First-principles data

1. V2TiSi2C5 (space group P3m1), +0.5% biaxial strain in the (0001) plane: DFT-r2SCAN energy difference ΔE with respect to the unstrained lattice 0.674 meV per atom, average in-plane stress (tensile positive) 2.051 GPa
2. triclinic Y3GaSe4S2 (space group P1, #1), under biaxial strain of +2.4% in the (001) plane: DFT-r2SCAN energy difference ΔE with respect to the unstrained lattice 8.690 meV per atom, average in-plane stress (tensile positive) 2.298 GPa
3. tetragonal Nb3MoRu2 (space group P4/mmm, #123), under biaxial strain of -2% in the (001) plane: DFT-r2SCAN (remark: doubtful) energy difference ΔE with respect to the unstrained lattice 17.82 meV per atom
4. monoclinic K2CeAg2S4 (space group C2/m, #12), uniaxial strain ∥ [001]: -3%: PET-OMat-S+D3(BJ) (machine-learned potential) energy difference ΔE with respect to the unstrained lattice 3.493 meV per atom, uniaxial stress (tension positive) -1.619 GPa
5. tetragonal FeCo8 (space group I4/mmm, #139), uniaxial strain ∥ [100]: +0.8%: MEAM (force field) energy difference ΔE with respect to the unstrained lattice 0.514 meV per atom, uniaxial stress (tension positive) 1.832 GPa
6. hexagonal Cu3Al (space group P63/mmc, #194), (10-10) plane strained biaxially by -2.25%, remaining dimensions unchanged: EAM (force field) energy difference ΔE with respect to the unstrained lattice 19.32 meV per atom, average in-plane stress (tensile positive) -12.38 GPa
7. monoclinic Rb2Ag2HfTe4 (space group C2/m, #12), under biaxial strain of +2% in the (001) plane: PET-OMat-S (machine-learned potential) energy difference ΔE with respect to the unstrained lattice 4.484 meV per atom, average in-plane stress (tensile positive) 1.094 GPa
8. C3H12AlN (space group R3m), +3.6% biaxial strain in the (11-20) plane, other dimensions held: DFT (LDA) energy difference ΔE with respect to the unstrained lattice 1.414 meV per atom, average in-plane stress (tensile positive) 0.645 GPa